First-principles data

Task: estimate the DFT-PBE result for Li2GaAlGe2 (R3m) (+3.6% shear strain between [11-20] and [0001]).
Answer: average distance from each atom to its closest neighbor 2.597 Å, shortest Al nearest-neighbour distance 2.591 Å and first-shell Al bond distance (max.) 2.631 Å